Fe₄YN₄ (I4/m) was studied in r2SCAN meta-GGA, where its magnetization M equals 0.00 μB/atom.